vacant O site near the interface of orthorhombic-phase Hf0.5Zr0.5O2(100) on amorphous SiO2, 1.8 Å into the orthorhombic Hf0.5Zr0.5O2 from interface 1, total charge +1, reaction: H in the O vacancy → the vacancy + H on a nearby anion by HISS (remark: one path at one site in one model; not checked against measurements) → ETS − EIS 3.24 eV, Ea,rev 0.41 eV, reaction energy (negative = exothermic) 2.84 eV